PBEsol run on CoPt3Si8 in Pm-3m finished: cell volume per atom = 15.0 A^3/atom
PET-OMat-S (machine-learned potential) run on Zr2VCN2 in Cm finished: E_f = -0.91 eV/atom
LDA run on KNaLiAlH6 in F-43m finished: mean electronic dielectric constant ε_∞ = 3.814, direction-averaged n(0) = 1.953, double refraction (n_e − n_o) = 0.000
PET-OMat-S (machine-learned potential) run on KLi2AsBr6 in R-3 finished: cell volume per atom = 32.1 A^3/atom
HISS run on ordered Mg0.75Zn0.25Te in P-43m finished: calculated E_gap = 3.12 eV
LDA run on W2NiAl3 in R-3m finished: E_f = -0.28 eV/atom
HSE06 run on ordered Cd0.25Zn0.75S0.25Se0.75 in Cm finished: min. optical phonon freq. at Γ (imag. as negative) = 46.21 1/cm
r²SCAN run on RbClF2 in C2/m (remark: without LO-TO splitting) finished: ω_max(Γ) = 458 1/cm
PBEsol run on PtZnF6 in R-3, at the lattice parameters of PtHgF6 (remark: doubtful: two programs disagree under PBEsol) finished: double refraction (n_e − n_o) = 0.068
optB88-vdW run on BaVNiP2 in I-4m2, biaxial ε_∥ = +0.8%, (110) plane finished: average DOS within approximately ±0.2 eV of the Fermi level = 0.432 states/eV per atom, spin polarization ratio near the Fermi energy = 52.85 %, maximum spin magnetic moment on a single atom = 0.967 μ_B
r²SCAN+D3(BJ)-ATM run on K2PtTe2 in Cmc21 (remark: doubtful) finished: reciprocal of the direction-averaged inverse hole effective mass = 1.646 m₀
r²SCAN run on ordered CdSn0.5Si0.5Bi2 in I-4 finished: cell volume per atom = 35.9 A^3/atom
HSE06 run on Mo2RuNi in I4/mmm (remark: doubtful: it includes the strain energy of another functional's geometry) finished: E_f = 0.05 eV/atom
HSE06 run on ordered AlAs0.2Sb0.8 in R3m, biaxial ε_∥ = -0.8%, (0001) plane finished: calculated E_gap = 1.11 eV
r²SCAN+D3(BJ) run on Ca4TeSeF4 in Cmmm finished: mean electronic dielectric constant ε_∞ = 4.266, direction-averaged n(0) = 2.066
PET-MAD-S 1.6 (machine-learned potential) run on FrCsIn2S4 in C2 finished: incompressibility = 15 GPa